{"compound": "PrTeCl", "space_group": "#129", "system": "(111)-oriented surface, terminated by Pr over Te, from the bulk band edges", "method": "HSE06 hybrid DFT", "remark": "4f levels left out", "electron affinity [eV]": 3.7}
{"compound": "β-Ga2O3", "space_group": "C2/m", "system": "Al on Ga's site next to C on O's site", "method": "HSE06 hybrid DFT", "remark": "Al_Ga–C_O(+2) has rearranged away from the named sites; the host may rearrange around Al_Ga–C_O(+2); the host may rearrange around C_O(+2)", "binding energy (positive if they attract) (Al_Ga(0) + C_O(+2) → Al_Ga–C_O(+2)) [eV]": -0.16}
{"compound": "wurtzite GaN", "system": "tin–germanium complex (Sn_{Ga}–Ge_{Ga})", "method": "HSE06 hybrid DFT", "remark": "shallow levels aren't counted", "only stable charge [e]": 2}
{"compound": "zincblende GeSi", "system": "(111)-oriented surface, terminated by Si over Ge, from the bulk band edges", "method": "HSE06 hybrid DFT", "ionization energy [eV]": 5.2}
{"compound": "InTe", "space_group": "#194", "system": "(0001)-oriented surface, terminated by Te over In, from the bulk band edges", "method": "r2SCAN+rVV10", "ionization energy [eV]": 4.9}
{"compound": "ZnCd₂Hg₂Se₅", "space_group": "#119", "system": "vacant selenium site (Va_{Se}), 2c site (0, 0.5, 0.25)", "method": "HSE06 hybrid DFT", "remark": "further charges may be stable", "transition level above valence band (+2/0) [eV]": 0.71, "transition level below conduction band (+2/0) [eV]": 0.08}
{"compound": "La₄Ge₃S₁₂", "space_group": "#161", "system": "(112̄0)-oriented surface, terminated by S (out of LaS₂) over LaS (out of LaS₂) and GeS, from the bulk band edges", "method": "HSE06 hybrid DFT", "electron affinity [eV]": 3.8}
{"compound": "HfO2", "space_group": "Pca21", "system": "Al on Hf's site next to Mg on Hf's site", "method": "HSE06 hybrid DFT", "net spin moment (charge -3) [μB]": 0}